At the HSE06 on r2SCAN geometries level, a Ga atom (bonded to 4 O; 2.72 Å from the defect) at interstitial H (charge +1; as a hydroxyl; nearest metals Ga at 2.3 Å, In at 2.6 Å, Ga at 2.7 Å, In at 2.9 Å and In at 2.9 Å) in amorphous In-Ga mixed oxide with a molar In-to-Ga ratio of 1:5 (remark: such values missed their lab check; a learned potential made the glass; the sign means little, as η is near 1) shows a C_Q (e²qQ/h) of ⁷¹Ga of 24.3 MHz.
At the harmonic transition-state theory on RPBE//rev-vdW-DF2 level, *(CH₃)₃CNH₂ → *CH₃C(CH₂)(CH₃)NH₂ + *H on CO*-precovered Rh(111), 7.9 CO* nm⁻² (1.01 nm² cell) (remark: may be too fast, as any rise to the separated fragments isn't counted; the reactant is unbound in this method, so this means little) shows a 200 °C forward rate constant, log10(k/s⁻¹) of 3.7, a 300 °C forward rate constant, log10(k/s⁻¹) of 5.3 and a 400 °C forward rate constant, log10(k/s⁻¹) of 6.3.
According to DD-PBE0 on HSE06 geometries, the point defect S_{O} in ordered Hf₀.₅Zr₀.₅O₂ (Pc) (polar orthorhombic phase, Hf and Zr in alternate (001) planes, charge +3, spin 1/2, on the O site with 2 Hf and 1 Zr at a mean 2.11 Å, about C1 symmetry, nucleus: Zr with 7 O at 1.97 to 2.37 Å, 4.38 Å from the atom with the most spin) (remark: this charge is never the stable one) has a quadrupolar coupling constant of ⁹¹Zr of 21.4 MHz and a ∫(ρ↑ − ρ↓) dV over the atom's Voronoi cell of 0.010 electrons.
At the r²SCAN level, the Ta-doped Σ5 (001) twist grain boundary of fcc Cu (1.56 solute atoms per nm²) (remark: this method missed its lab check) shows a solute segregation energy from its most stable site in bulk Cu to the most favourable segregation site (negative for exothermic segregation) of -0.49 eV.